According to transition-state theory on rev-vdW-DF2//r2SCAN+rVV10, the reaction PH3(g) → PH2* + H* (dissociative adsorption) at two neighbouring rebonded atoms at a step's foot (bare Si and bare Si) on clean Si(001)-2×1 with rebonded SB steps (4.73 nm² cell) (remark: r2SCAN+rVV10 missed its lab check on barriers; other bonds change too; the steps were kept buckled, though a level form with spins is lower in some methods) has a log10 k (s⁻¹) for barrier crossing from the adsorbed state, 400 °C of 11.2, a log10 k (s⁻¹) for barrier crossing from the adsorbed state, 600 °C of 11.5, a log10 k (s⁻¹) for barrier crossing from the adsorbed state, 800 °C of 11.6 and a log10 k (s⁻¹) for barrier crossing from the adsorbed state, 1000 °C of 11.8.
According to transition-state theory on r2SCAN+rVV10, the reaction O-AlMeCl* + H2O + H2O → O-AlCl(OH)* + CH4 + H2O (co-reactant's ligand exchange; following O-H* + AlMe2Cl → O-AlMeCl* + CH4; the grafted Al is bonded to one O and one OH of the surface) on α-cristobalite SiO2(101) with 4.9 single silanols per nm² (1.63 nm² cell) (remark: this method missed its lab check on barriers) has a log10 k (s⁻¹) for barrier crossing from the adsorbed state, 100 °C of 0.0, a log10 k (s⁻¹) for barrier crossing from the adsorbed state, 200 °C of 2.5, a log10 k (s⁻¹) for barrier crossing from the adsorbed state, 300 °C of 4.1 and a log10 k (s⁻¹) for barrier crossing from the adsorbed state, 400 °C of 5.3.
At the transition-state theory on HSE06-D3(BJ)//r2SCAN+rVV10 level, the reaction Ge (second layer) + Si (top layer) → Ge (top layer) + Si (second layer) (direct exchange between the top two layers; the two bonded atoms swap places directly, with no adatom or vacancy to help) on Cl-covered Si(001)-2×1 (2.36 nm² cell) (remark: not checked against measurements) shows a log10(k/s⁻¹) at 400 °C of -14.1, a log10(k/s⁻¹) at 600 °C of -7.8, a log10(k/s⁻¹) at 800 °C of -3.8 and a log10(k/s⁻¹) at 1000 °C of -1.1.